First-principles data

CCSD(T) embedded in RPA+ gives In migration by the interstitial mechanism in HfO2 (polar orthorhombic, charge +3) (remark: r2SCAN's barrier changed by +0.53 eV from the smaller supercell to the larger, so it may not be converged in the cell's size; r2SCAN's value in the smaller cell, where this and the later corrections are taken, differs from the larger cell's by 0.53 eV; this method missed its lab check) a migration energy Em parallel to [0 0 1] of 2.30 eV.
DD-RSH-CAM predicts that O on N's site in Mg2PN3 (Cmc21) (site 8b at 0.14 0.2 0.55) has a transition level ε(1+/1-) measured from the VBM of 4.19 eV and a transition level ε(1+/1-) measured down from the CBM of 1.82 eV.